formula & case & method & remark & log10 of that cell's dilute-gas permeability in mol/(m s Pa) at 200 °C & log10 of that cell's dilute-gas permeability in mol/(m s Pa) at 400 °C & log10 of that cell's dilute-gas permeability in mol/(m s Pa) at 900 °C \\
\hline
fluorosilicate glass (SiOF) with 7% F (modelled as Si36F8O68) & one NH3 molecule, at one cell's bottleneck, in a ring of 10 Si and 10 O atoms, centred 2.28 Å from the nearest atom of the undisturbed glass, closest contact H to O 2.07 Å & transition-state theory on r²SCAN+rVV10 & not checked against measurements; the glass is a bond-switching model; uncertain by an order of magnitude or more; a real film may be far more permeable & -17.1 & -16.4 & -15.6 \\